Computed values

compound  space group  case  lab value  theory  remark  result
B2Hf2N  R-3m, #166  -  -  r2SCAN  -  calculated density 12.28 g/cc; decomposition energy (negative if stable) 47 meV atom⁻¹; E_coh 7.34 eV/atom; DOS at EF 0.18 per eV per atom
Sc3MnCo4Ru4Al4  P-43m  double counting: fixed, bands: r2scan, kelvin: 600  -  r2SCAN+DMFT at 600 K with a fixed double counting  -  relative resistivity variation (assumed scattering rate 1/τ → 0.1/τ) 77 %
Ag4Cr3Fe2Na3O16  Cm, #8  -  -  r2SCAN+U  -  magnetization M 0.04 μB per atom
BiIn4Te3  Pm-3m, #221  (310) facet  -  r2SCAN+rVV10  -  surface energy σ 0.50 J/m2
Rb16Se25Th8  P1, #1  -  -  HSE06  -  calculated band gap 3.27 eV
MgO4SiZn  R3, #146  (11-20) facet  -  r2SCAN  -  surface energy σ 1.25 J/m2
AsMoSe2  P3, #143  -  -  r2SCAN+rVV10  -  average volume per atom 23.0 A^3/atom
Al2MgN11Zr7  Cm, #8  -  -  PBEsol  -  enthalpy of formation -1.64 eV/atom
La2PbSe4  I-42d, #122  -  La2PbSe4 (I-43d): band gap = 1.26 eV (p-type)  HSEsol  -  calculated minimum direct energy gap 2.47 eV; calculated E_gap with SO coupling 2.10 eV; calculated density 7.24 g/cc; decomposition energy (negative if stable) 8 meV atom⁻¹
niobium dioxide (NbO2)  C2/m, #12  -  NbO2 (I41/a): formation enthalpy = -796.2 kJ/mol (298 K)  r2SCAN+rVV10  -  enthalpy of formation -2.85 eV/atom
MoOs4Re3  P-6m2, #187  -  -  r2SCAN  -  magnetization M 0.00 μB per atom
Ca2SnO4  Pmc21  -  Ca2SnO4 (Pbam): band gap = 5.05 eV  HSE06  -  calculated band gap 4.49 eV
ordered Ge0.875Si0.125O2  Immm, #71  temperature: 300, mass of: Si, mass: 72.6  -  Boltzmann equation in r2SCAN, with Si's mass set to 72.6  -  Γ_4ph/Γ_total of heat-carrying phonons at 300 K (r2SCAN, BTE, mass of one element changed) 2.9 %; phonon MFP at 50% κL accumulation at 300 K from the r2SCAN BTE with the atomic mass of one element modified 85.7 nm; BTE-calculated LTC along the a axis at 300 K using r2SCAN with one element assigned a different mass 32.28 W/mK; r2SCAN lattice thermal conductivity κ_lat in the b direction at 300 K from the Boltzmann transport equation with one element's mass altered 30.97 W/mK; phonon thermal conductivity in the c direction at 300 K from the BTE with r2SCAN force constants and one element assigned a different mass 45.43 W/mK
Bi2Cs2O12V2W  C2/c, #15  (010) facet  -  r2SCAN  -  ionization potential 5.97 eV
Cu2Si  P63/mmc  -  -  r2SCAN  -  calculated band gap 0.00 eV
BaTa3S7  P-6  -  -  PBEsol  -  enthalpy of formation -1.25 eV/atom
indium sulfide (In2S3)  R3m, #160  temperature: 300, bands: hse06, carriers: electrons, doping: 19  -  r2SCAN's bands fitted to HSE06's (with spin-orbit coupling)  -  energy gap Eg of the band structure used, at the HSE06+SOC level 2.01 eV
magnesium telluride (MgTe)  P-6m2, #187  -  -  Boltzmann transport at a constant relaxation time (r2SCAN's bands fitted to HSE06's, with spin-orbit coupling)  -  thermopower of the undoped material at 600 K -1 uV/K; transport effective mass of electrons for n = 10²⁰ cm⁻³ at 600 K 0.34 m_e; thermopower at 600 K for electron doping of 10²⁰ cm⁻³ within the constant scattering time approximation -15 uV/K; p-type conductivity mass at 600 K and a doping level of 10²⁰ cm⁻³ 0.46 m_e; p-type Seebeck coefficient S (CRTA, p = 10²⁰ cm⁻³, T = 600 K) 14 uV/K; complexity factor Nv*K* at an electron doping level of 10²⁰ cm⁻³ and T = 600 K 3.8
RbTeO3  C2/c  -  -  r2SCAN  -  average volume per atom 15.2 A^3/atom
AlIr7  Fm-3m, #225  -  -  r2SCAN  -  degree of cancellation of the positive thermal expansivity contribution by negative-γ phonon modes at T = 300 K (r2SCAN meta-GGA) 0.00 %; mean linear thermal expansion coefficient at 300 K within the full quasi-harmonic approximation (r2SCAN) 7.3 ×10⁻⁶ K⁻¹; thermal mismatch stress per kelvin on silicon (r2SCAN thermal expansion) 2.96 MPa/K
CdCl6Mg2  C2/m, #12  (001) facet  -  r2SCAN+rVV10  -  ionization potential 8.27 eV
BIn3Zr5  P63/mcm, #193  -  -  PBEsol  -  magnetization M 0.00 μB per atom
GaGeInN4Zn  I-4, #82  temperature: 300  -  r2SCAN  -  κL along c at 300 K (r2SCAN-BTE) 50.79 W/mK
As4Ge2MgZn  I-4, #82  -  -  r2SCAN  -  rigidity modulus 35 GPa; Young's modulus E 89 GPa
SrC6F  P-3m1  -  -  r2SCAN  -  calculated density 3.28 g/cc; decomposition energy (negative if stable) 37 meV atom⁻¹; E_coh 6.84 eV/atom; DOS at EF 0.18 per eV per atom
CoPt2  Cmcm, #63  -  -  r2SCAN  -  magnetization M 0.97 μB per atom
PaB12  P63/mmc  (11-21) surface  -  r2SCAN  -  E_vac − EF 4.54 eV
cupric oxide (CuO)  P-1, #2  gap: own, wavelength: 589, thickness: 30  -  r2SCAN+U with independent particles and r2SCAN+U's gap, where absorption reaches 1 per μm  by direct transitions alone, 0.24 eV above the indirect gap  optical absorption edge taken at α = 1 μm⁻¹ 1.79 eV
Mg2GeO4  Fd-3m  -  -  r2SCAN  -  magnetization M 0.00 μB per atom
scandium borate (ScBO3)  Cmcm, #63  -  -  DD-RSH-CAM  -  calculated minimum direct energy gap less the fundamental gap with the dielectric-dependent range-separated hybrid DD-RSH-CAM 0.04 eV
FeKO6Se2  P-3m1, #164  -  -  r2SCAN+U  -  enthalpy of formation -1.34 eV/atom
BeCuSe2  P-4m2, #115  spin-orbit: if heavy  -  r2SCAN  -  ρph(300 K) along the best-conducting direction (r2SCAN, SOC-corrected where applicable) 27.08 micro-ohm cm; ρ_max/ρ_min over directions (r2SCAN, SOC-corrected where applicable) 2.46; electron-phonon resistivity at 77 K in the Ziman approximation 5.94 micro-ohm cm; temperature coefficient of the phonon-limited resistivity at 300 K (r2SCAN, with any spin-orbit correction) 0.369 % per K; Drude momentum relaxation time of electrons at 300 K in r2SCAN, with any spin-orbit coupling correction included 14.1 fs; r²SCAN intraband plasma frequency with spin-orbit coupling correction, if any 3.20 eV